First-principles data

Formula & Case & Method & Remark & Result \\
\hline
hydrogen-terminated Si(001)-2×1 surface with SB steps in the non-rebonded configuration & reaction Si2H6(g) + H* → Si2H5* + H2(g) (exchange with a surface group; the molecule's Si atom gives one of its own H atoms to the leaving group, and takes the surface's) at a surface Si atom at a step's edge, surface supercell of 4.73 nm² & HSE06-D3(BJ)//r²SCAN+rVV10 & not checked against measurements & precursor-state adsorption energy before reaction (negative = bound) -0.45 eV; ΔE_rxn from the separated reactants to the separated products -0.34 eV; energy of the adsorbed products relative to the separated reactants, before desorption -0.38 eV; desorption energy E_des (gaseous product) 0.04 eV \\
H-terminated Si(001)-(2×1) apart from the reaction site, with one subsurface Ge atom directly below the reaction site & reaction Si2H6(g) → SiH3* + SiH3* (dissociative adsorption) at the two atoms of one dimer (bare Si and bare Si), surface supercell of 2.36 nm² & rev-vdW-DF2//r²SCAN+rVV10 & not checked against measurements & precursor-state adsorption energy before reaction (negative = bound) -0.42 eV; E(product) − E(separated reactants) -2.48 eV \\
monoclinic HfO2(-111) ALD starting surface with 2.3 terminal hydroxyls and 2.3 bridging hydroxyls (OH) per nm² & reaction O-HfBr3* + H2O → O-HfBr2(OH)* + HBr (co-reactant's ligand exchange; following O-H* + HfBr4 → O-HfBr3* + HBr; the grafted Hf is bonded to two O and one OH of the surface), surface supercell of 1.31 nm² & r²SCAN+rVV10 & not checked against measurements & precursor-state adsorption energy before reaction (negative = bound) -1.75 eV \\
4H-SiC(0001) with single-bilayer steps and hydrogen passivation everywhere but the reaction site & reaction GeH4(g) → GeH3* + H* (dissociative adsorption; GeH3 goes to the C atom and H to the Si atom) at an atom of a step's edge and a top atom bonded to it (bare C and bare Si), surface supercell of 2.62 nm² & ωB97M-V//r²SCAN+rVV10 & not checked against measurements & precursor-state adsorption energy before reaction (negative = bound) -0.50 eV; E(product) − E(separated reactants) -2.62 eV; reaction energy at the most stable site found, from separated reactants to product -3.14 eV \\
α-cristobalite SiO2(101) with 4.9 single silanols per nm² & reaction O-H* + HfCp2Me2 → O-Hf(C5H5)2Me* + CH4 (first ligand exchange), 1.63 nm² cell & r²SCAN+rVV10 & not checked against measurements & precursor-state adsorption energy before reaction (negative = bound) -0.73 eV; ΔE_rxn from the separated reactants to the separated products -2.56 eV; energy of the adsorbed products relative to the separated reactants, before desorption -2.74 eV; desorption energy E_des (gaseous product) 0.18 eV \\
hydroxylated α-Al2O3(0001) surface (15.3 bridging OH nm⁻²) & reaction O-SiMe3* + NH3 → O-H* + SiMe3(NH2) (inhibitor's displacement; following O-H* + SiMe3(NMe2) → O-SiMe3* + HNMe2; the grafted Si is bonded to one O of the surface), surface supercell of 1.37 nm² & HSE06-D3(BJ)//r²SCAN+rVV10 & not checked against measurements & precursor-state adsorption energy before reaction (negative = bound) -0.49 eV; ΔE_rxn from the separated reactants to the separated products 0.66 eV; energy of the adsorbed products relative to the separated reactants, before desorption -0.18 eV; desorption energy E_des (gaseous product) 0.83 eV \\
delta-ZnCl2 (100) & ligand transfer Cl* + HCOOH → HCOO* + HCl, which hands HCOO to a top Zn atom (originally bonded to 4 Cl), cell area 1.82 nm² & RPBE//r²SCAN+rVV10 & not checked against measurements & adsorption energy of the unreacted molecule (negative = exothermic) 0.11 eV; ΔE_rxn (separated reactants → separated products) 0.49 eV; ΔE from separated reactants to adsorbed products, prior to desorption 0.46 eV; desorption energy of the product molecule 0.03 eV \\
β-Si3N4(0001) surface with 6.0 NH2 and 6.0 NH groups per nm² & etch step (*N)2(*NH)SiF + COF2(g) → (*N)2SiF2 + *NH(COF) (COF2 breaking the Si-N back bond (to *NH)), cell area 1.50 nm² & rev-vdW-DF2//r²SCAN+rVV10 & not checked against measurements & adsorption energy of the unreacted molecule (negative = exothermic) -0.29 eV; energy of the product relative to the separated reactants 1.68 eV \\
clean Ge(001)-2×1 & reaction BH3(g) → BH2* + H* (dissociative adsorption) at neighbouring atoms of two dimers in one row (bare Ge and bare Ge), 2.56 nm² cell & rev-vdW-DF2//r²SCAN+rVV10 & not checked against measurements & precursor-state adsorption energy before reaction (negative = bound) -1.18 eV; E(product) − E(separated reactants) -0.96 eV \\
bixbyite In2O3(111) ALD starting surface with 3.4 bridging hydroxyls (OH) per nm² & reaction O-H* + ZnMe2 → O-ZnMe* + CH4 (first ligand exchange), surface supercell of 1.78 nm² & ωB97M-V//r²SCAN+rVV10 & not checked against measurements & precursor-state adsorption energy before reaction (negative = bound) -1.02 eV; ΔE_rxn from the separated reactants to the separated products -0.62 eV; energy change from the separated reactants to the separated products, at the energetically preferred site found -1.34 eV; energy of the adsorbed products relative to the separated reactants, before desorption -0.91 eV; desorption energy E_des (gaseous product) 0.29 eV \\